[DFT-PBEsol] HfMoAs4 [Cm], (010) surface, 6.7 Å film: surface energy σ = 1.64 J/m^2
[DFT-PBEsol] ZrO2 [P42/nmc], (100) surface, 10.8 Å film: surface energy σ = 1.17 J/m^2; vs lab value: ZrO2 (tetragonal, P42/nmc): mean surface energy 0.9 J/m² (powder, nanostructure, surface enthalpy, nanocrystalline, area from XRD crystallite size, oxide melt solution calorimetry)
[DFT-PBE] tetragonal V3B2 [No. 127], (100) slab, 8.6 Å film: surface energy σ = 3.93 J/m^2
[WC] Fe2CoPt [Cmcm], (001) surface, 8.1 Å film (remark: doubtful: it includes the strain energy of another functional's geometry): surface energy σ = 2.25 J/m^2